Ni2WO5 (Cc)
functional: r2SCAN+U
computed least direct gap: 2.67 eV

Ca2AlVO6 (Cc)
functional: r2SCANh
computed least direct gap: 2.61 eV
density: 4.09 g/cm³
energy above competing phases: 63 meV/atom

Mn4Fe10O21 (C2/c)
functional: r2SCAN+U
computed least direct gap: 0.99 eV

TlAcTe2 (Fm-3m)
functional: HSE06
computed least direct gap: 1.76 eV

LaHfNbO5 (Pbam)
functional: r2SCAN
computed least direct gap: 0.40 eV

Sr2YBiSe5 (Cm)
functional: r2SCAN
computed least direct gap: 2.51 eV

ZrC2N4 (Aea2)
functional: r2SCAN+rVV10
computed least direct gap: 1.14 eV

Ca2TiF6 (P-1)
functional: r2SCAN
computed least direct gap: 0.16 eV

LuSc3C3 (R3c)
functional: PBEsol
computed least direct gap: 0.24 eV
computed band gap with spin-orbit coupling: 0.22 eV

Ca4P2Te (I-42d)
functional: HSE06
computed least direct gap: 2.48 eV

Si2Te3 (R-3)
functional: HSE06
computed least direct gap: 2.01 eV
computed band gap with spin-orbit coupling: 1.98 eV
observed: Si2Te3 (P-31c): band gap = 2.2 eV; Si2Te3 (hexagonal, P-31c): band gap = 1.89 eV

Mo19O49 (P1)
functional: r2SCAN+U
computed least direct gap: 0.97 eV